Simulation summary

* rock-salt SnTe in Fm-3m: r²SCAN heat of formation -0.3 eV per atom; vs observed: formation enthalpy = -60.7 kJ/mol, or -0.315 eV/atom (298 K)
* cubic AlMo4S8 in F-43m, No. 216: r²SCAN heat of formation -1.0 eV per atom
* orthorhombic Cd2ZnSe3 in Imm2, No. 44: r²SCAN heat of formation -0.8 eV per atom
* cubic OsIn31P32 in P-43m, No. 215: r2SCAN+rVV10 heat of formation -0.3 eV per atom
* monoclinic Cu2ZrTe3 in C2/m, No. 12: r²SCAN heat of formation -0.6 eV per atom
* rhombohedral Sr14Sn3As12 in R3, No. 146: r²SCAN heat of formation -1.2 eV per atom
* orthorhombic MgZnS2 in Pna2_1, No. 33: r²SCAN heat of formation -1.3 eV per atom
* NaCl-type LaS: r2SCAN+rVV10 heat of formation -2.5 eV per atom; vs observed: formation enthalpy = -2.363 eV/atom (298 K)
* cubic MnAgSn in F-43m, No. 216: r²SCAN heat of formation 0.0 eV per atom
* Co9Si4 in I4/mcm: r²SCAN heat of formation 0.0 eV per atom
* orthorhombic NaBa2O in Cmme, No. 67: r²SCAN heat of formation -1.4 eV per atom
* orthorhombic ZnBe2S3 in Cmc2_1, No. 36: r2SCAN+rVV10 heat of formation -1.1 eV per atom
* B2 TiRe: r²SCAN heat of formation -0.4 eV per atom
* hexagonal HfRh6SiP3 in P-6, No. 174: r²SCAN heat of formation -0.9 eV per atom
* tetragonal MgHgSn2P4 in I-4, No. 82: r²SCAN heat of formation -0.2 eV per atom
* orthorhombic Ba2VS4 in Pnma, No. 62: r2SCAN+rVV10 heat of formation -1.9 eV per atom
* Ba24Te15SO72 in P3m1: r²SCAN heat of formation -2.2 eV per atom
* orthorhombic Sr3CuZn3 in Imm2, No. 44: r²SCAN heat of formation -0.2 eV per atom
* monoclinic KTlCO3 in C2/c, No. 15: r2SCAN+rVV10 heat of formation -1.6 eV per atom
* 4Hc-TaSe2: vdW-DF-cx heat of formation -0.8 eV per atom
* CaCdTi2O6 in R3: r²SCAN heat of formation -3.0 eV per atom
* tetragonal Ag16Zn8ZrSi7Se32 in I-4, No. 82: r2SCANh heat of formation -0.6 eV per atom
* CoHF3 in P21/c: r2SCAN+U heat of formation -2.0 eV per atom
* monoclinic Ti32Ge8Si24B in Cm, No. 8, no spin: r²SCAN heat of formation -0.7 eV per atom